Computed values

## non-crystalline SiOₓ of composition x = 1.5 (Si44O66 cell), reaction Si-Si + HCl → Si-Cl + H-Si of one molecule with one Si-Si bond, at one 2.38 Å bond picked for a low transition state, with the attacked Si bonded to 3 O and 1 Si, and the leaving Si to 2 O and 2 Si at angles of 108°, 108° and 115° to the bond, before the molecule comes
r2SCAN+rVV10 results
remark: the glass is a bond-switching model
Bader charge on the attacked Si atom: 2.36 e
Bader charge on the leaving Si atom: 1.84 e

## monoclinic HfO2 (P21/c), Sc on Hf's site next to Ta on Hf's site, charge +1, spin 1/2, about C1 symmetry, nucleus: O with 3 Hf at 2.04 to 2.15 Å, 2.76 Å from the atom with the most spin
PBEsol on HSE06 geometries results
¹⁷O isotropic hyperfine coupling constant: -4.99 MHz
anisotropic ¹⁷O hyperfine coupling constant b (A∥ = a + 2b): -12.1 MHz
e²qQ/h for ¹⁷O: -1.22 MHz
Voronoi spin population of the atom: 0.077 electrons

## the reaction cyclo[CCHCHCHCH]* → CHCHCHCCH* on Al-terminated NiAl(100)
RPBE//rev-vdW-DF2 results
remark: not checked against measurements
ΔE_rxn (species adsorbed separately): -0.27 eV

## a single W adatom at a close-packed step of Rh(100)
GGA-PBEsol results
remark: the same calculation in r2SCAN+rVV10 missed its lab check on metal adatoms; one such structure, met by chance
adsorption energy from the free atom, once it has entered or rearranged the surface: -8.951 eV

## transition structure for IrH2(CH3)(CO)3 formation from IrH(CO)3 and CH4 by gas-phase oxidative addition, singlet path
ωB97X-D3(BJ) results
magnitude of ν_imag: 974 cm⁻¹
net charge of the first reactant fragment from Hirshfeld population analysis: -0.02 e

## polar orthorhombic (Pca21) HfO2 with Sr on 6.25% of the cation sites and W on 6.25% of the cation sites, stress-free, one quasi-random Hf28Sr2W2O64 cell, single domain, axis 1 the long one and 3 along the polarization as counted from fluorite
r2SCAN+rVV10 results
remark: not checked against measurements
elastic constant C11: 345 GPa
elastic constant C22: 382 GPa
elastic constant C33: 369 GPa
elastic constant C23: 127 GPa
elastic constant C13: 105 GPa
elastic constant C12: 135 GPa

## bare Re(0001), ordered monolayer of the thiol C4H10S (R-SH → RS* + ½ H2, R = butyl), 4.36 molecules per nm², 2 per cell
rev-vdW-DF2 results
remark: not checked against measurements
per-molecule reaction energy ΔE_r (from the uncoated surface and gaseous reactant, ΔE_r < 0 favorable): -2.30 eV
ΔE_rxn per unit area (vs uncoated surface + gas, negative if exothermic): -10.0 eV/nm²
work function of the unfunctionalized surface: 5.28 eV

## monoclinic ZrO2 (P21/c), Al on Zr's site next to C on O's site, charge +2, spin 1/2, on the O site with 3 Zr at a mean 2.09 Å, about C1 symmetry, nucleus: Al with 4 O at 1.81 to 1.94 Å and 1 C at 1.94 Å, part of the defect, 1.94 Å from the atom with the most spin
r2SCAN on HSE06 geometries results
remark: the isotropic part lacks core polarization
²⁷Al isotropic hyperfine coupling constant: 94.4 MHz
²⁷Al dipolar hyperfine coupling b (A_∥ = a_iso + 2b): 7.82 MHz

## hydroxylated α-Al2O3(0001) with 15.3 bridging OH/nm², reaction O-SiMe3* + WF6 → O-WF5* + SiMe3F (inhibitor's displacement; following O-H* + SiMe3(NMe2) → O-SiMe3* + HNMe2; the grafted Si is bonded to one O of the surface), 1.37 nm² cell
RPBE//r2SCAN+rVV10 results
remark: not checked against measurements; other bonds change too
ΔE_rxn from the separated reactants to the separated products: -1.29 eV

## a-In–Ga–Zn–O with cation ratio In:Ga:Zn = 2:3:1, In atom (bonded to 6 O; to 5 O without the defect; 3.58 Å from the defect) at interstitial H (charge +1; as a hydroxyl; nearest metals Ga at 2.5 Å, In at 2.6 Å, In at 2.6 Å, In at 2.8 Å and Zn at 3.2 Å)
HSE06 on r2SCAN geometries results
remark: such values missed their lab check, which had only other elements; a learned potential made the glass; includes a lasting rearrangement of the glass
nuclear quadrupole interaction constant C_Q(¹¹⁵In): 259 MHz

## CuBe (Pm-3m), (211) surface, 16.4 Å slab, relaxed in the 1×1 cell, cut between atomic planes 1.09 Å apart, with Cu and Be outermost on both sides, for the outermost Cu atom
r²SCAN results
out-of-plane displacement Δz from the bulk site (positive outward): -0.16 Å
in-plane shift Δr_∥ from the bulk lattice site: 0.07 Å
q_Bader: -1.32 e
minimum Cu-Be distance: 2.217 Å

## monoclinic As2Te3, Fe_As, on the 4i site with 6 Te neighbours at a mean 2.88 Å
r2SCAN+rVV10 results
remark: this charge state isn't settled
closest iron–tellurium distance, charge state +2: 2.52 Å
Fe off-site displacement, q = +2: 0.06 Å
closest iron–tellurium distance, charge state +1: 2.59 Å
Fe off-site displacement, q = +1: 0.10 Å
closest iron–tellurium distance, charge state 0: 2.59 Å
Fe off-site displacement, q = 0: 0.12 Å

## a-InGaZnO4 obtained at a quenching rate of 270 K ps⁻¹, O atom (bonded to 1 In and 2 Zn; 3.42 Å from the defect) at interstitial H (charge -1; as a hydroxyl; nearest metals In at 2.4 Å, In at 2.6 Å, Zn at 2.6 Å, Zn at 2.8 Å and Ga at 2.9 Å)
r²SCAN results
remark: such values missed their lab check; a learned potential made the glass; it may ionize in a larger cell; metals trap two of the electrons, and in HSE06 such forms are almost never as stable as charge +1; includes a lasting rearrangement of the glass
C_Q(¹⁷O): 2.61 MHz
η (EFG): 0.47

## gas-phase reaction Sc(SiH3)Cl2 → ScCl2 + SiH3
a collision-limit estimate on CCSD(T)//PBE0-D3(BJ) results
remark: not checked against measurements
upper-bound log10 k(p→∞) at 400 °C, with k in s⁻¹: -0.9

## β-Si3N4, H_i–Vac_N pair, on the N site with 3 Si neighbours at a mean 1.73 Å, net spin 0 μB at charge +2 and 1 μB at charge +1
HISS results
remark: one charge is never the lowest (negative U); such values missed their lab check
vertical emission energy for radiative electron capture at charge state +2: 2.06 eV
E_abs for electron photoemission to the conduction band from q = +1 (vertical): 5.45 eV
vertical transition energy for radiative hole capture, initial charge state +1: 1.18 eV
vertical photoionization energy for hole emission from charge state +2: 4.57 eV

## the aqueous oxidation of the Ge-Si bond of GeH2F-SiH3 (a cluster model of SiGe) by H2O2, 3 further explicit waters, etchant at 1 mol/L, an alternative to the lowest path found, multistep oxidation
DLPNO-CCSD(T)/CBS//B3LYP-D4 plus ωB97M-V/SMD solvation results
remark: this method missed its lab check; ωB97M-V's barriers for Ge and SiGe are far above those from measured etch rates
ΔG‡ at 25 °C (maximum rise in G from the reactants or any prior minimum): 118.5 kJ mol⁻¹